A Zn atom (bonded to 4 O; 3.90 Å from the defect) at an O vacancy (charge +2; the missing O was bonded to 1 Ga and 2 Zn; nearest metals Ga at 1.9 Å, Zn at 2.6 Å, Zn at 3.0 Å, Ga at 3.0 Å and Zn at 3.6 Å) in amorphous Ga-Zn oxide (Ga:Zn = 1:2) was studied in HSE06 on r2SCAN geometries (remark: such values missed their lab check; a learned potential made the glass), where its ⁶⁷Zn quadrupole coupling C_Q (eQV_zz/h) equals -30.8 MHz.
Within DFT (r2SCAN), a Zn atom (bonded to 4 O; 3.90 Å from the defect) at interstitial H (charge -1; as H on metal; nearest metals Zn at 1.7 Å, Zn at 1.7 Å, Zn at 2.6 Å, In at 2.6 Å and In at 3.3 Å) in amorphous indium zinc oxide with an atomic In:Zn ratio of 1:5 (remark: such values missed their lab check; a learned potential made the glass; usually not the lowest form at this charge) is found to have a ⁶⁷Zn quadrupole coupling C_Q (eQV_zz/h) of 20.8 MHz and an EFG tensor asymmetry of 0.65.
A Zn atom (bonded to 5 O at 1.98 to 2.30 Å) in amorphous gallium zinc oxide with an atomic Ga:Zn ratio of 1:5 (defect-free, melt-quenched sample 3) was studied in DFT (r2SCAN) (remark: such values missed their lab check; a learned potential made the glass; the sign means little, as η is near 1), where its ⁶⁷Zn quadrupole coupling C_Q (eQV_zz/h) equals -12.5 MHz and its EFG tensor asymmetry equals 0.91.
Within HSE06 on r2SCAN geometries, a Zn atom (bonded to 4 O; 3.59 Å from the defect) at an O vacancy (charge +2; the missing O was bonded to 2 Ga and 1 Zn; nearest metals Ga at 1.8 Å, Zn at 2.5 Å, Ga at 2.6 Å, Ga at 2.7 Å and Ga at 3.4 Å) in amorphous gallium zinc oxide with an atomic Ga:Zn ratio of 1:1 (remark: such values missed their lab check; a learned potential made the glass; includes a lasting rearrangement of the glass) is found to have a ⁶⁷Zn quadrupole coupling C_Q (eQV_zz/h) of 32.4 MHz.
A Zn atom (bonded to 3 O; to 4 O without the defect; 1.80 Å from the defect) at an O vacancy (charge 0; the missing O was bonded to 4 Zn; nearest metals Zn at 1.6 Å, Zn at 1.8 Å, Zn at 1.9 Å, Zn at 2.6 Å and Ga at 3.5 Å) in amorphous In-Ga-Zn oxide (In:Ga:Zn = 1:3:6) was studied in HSE06 on r2SCAN geometries (remark: such values missed their lab check; a learned potential made the glass), where its ⁶⁷Zn quadrupole coupling C_Q (eQV_zz/h) equals 17.6 MHz.
Within DFT (r2SCAN), a Zn atom (bonded to 4 O; 3.70 Å from the defect) at an O vacancy holding one H (charge +1; as H on metal; the missing O was bonded to 1 In and 3 Zn; nearest metals Zn at 1.8 Å, In at 2.1 Å, Zn at 2.5 Å, Zn at 2.6 Å and Zn at 2.9 Å) in amorphous indium zinc oxide with an atomic In:Zn ratio of 1:3 (remark: such values missed their lab check; a learned potential made the glass) is found to have a ⁶⁷Zn quadrupole coupling C_Q (eQV_zz/h) of -22.9 MHz and an EFG tensor asymmetry of 0.88.
A Zn atom (bonded to 4 O; 3.88 Å from the defect) at an O vacancy (charge 0; the missing O was bonded to 2 In and 2 Zn; nearest metals Zn at 2.1 Å, Zn at 2.2 Å, In at 2.3 Å, In at 2.6 Å and Zn at 3.3 Å) in amorphous indium zinc oxide with an atomic In:Zn ratio of 1:2 was studied in DFT (r2SCAN) (remark: such values missed their lab check; a learned potential made the glass; the sign means little, as η is near 1), where its ⁶⁷Zn quadrupole coupling C_Q (eQV_zz/h) equals -8.4 MHz and its EFG tensor asymmetry equals 0.91.
A Zn atom (bonded to 4 O; 3.37 Å from the defect) at interstitial H (charge -1; as H on metal; nearest metals Ga at 1.6 Å, In at 2.1 Å, In at 2.9 Å, Zn at 3.4 Å and Ga at 3.7 Å) in amorphous In-Ga-Zn oxide (In:Ga:Zn = 2:1:3) was studied in LAK on r2SCAN geometries (remark: such values missed their lab check; a learned potential made the glass; usually not the lowest form at this charge; includes a lasting rearrangement of the glass), where its ⁶⁷Zn quadrupole coupling C_Q (eQV_zz/h) equals 27.4 MHz.
Within HSE06 on r2SCAN geometries, a Zn atom (bonded to 3 O; 3.78 Å from the defect) at an O vacancy (charge 0; the missing O was bonded to 1 In and 2 Zn; nearest metals Zn at 1.7 Å, In at 1.8 Å, Zn at 2.3 Å, Zn at 3.4 Å and Zn at 3.5 Å) in amorphous In-Zn oxide (In:Zn = 1:1) (remark: such values missed their lab check; a learned potential made the glass; the structure isn't a minimum in HSE06) is found to have a ⁶⁷Zn quadrupole coupling C_Q (eQV_zz/h) of 48.4 MHz.
A Zn atom (bonded to 4 O; 2.63 Å from the defect) at an O vacancy with one H 3.5 Å away (charge -1; as H on metal; the missing O was bonded to 2 Ga and 1 Zn; the metals nearest to the vacant site are Ga at 1.3 Å, Ga at 1.8 Å, Zn at 2.1 Å, Ga at 3.2 Å and Ga at 3.5 Å) in amorphous gallium zinc oxide with an atomic Ga:Zn ratio of 2:1 was studied in LAK on r2SCAN geometries (remark: such values missed their lab check; a learned potential made the glass; metals trap two of the electrons), where its ⁶⁷Zn quadrupole coupling C_Q (eQV_zz/h) equals 28.9 MHz.